Computed values

formula	symmetry	case	method	remark	surface energy [J/m2]
gamma-BrCu(110) surface	-	thickness t = 15.8 Å	RPBE	doubtful: it includes the strain energy of another functional's geometry	-0.14
ZrTiSi2	Pmc21	(010) surface, 10.3 Å film	DFT (r2SCAN)	doubtful: it includes the strain energy of another functional's geometry	2.37
AgCuO2(010) surface	C2/m, no. 12	thickness t = 5.7 Å	DFT (LDA)	doubtful: it includes the strain energy of another functional's geometry	1.32
C3HfTa2(001) surface	Immm, no. 71	thickness t = 19.2 Å	DFT (PBEsol)	doubtful: it includes the strain energy of another functional's geometry	3.96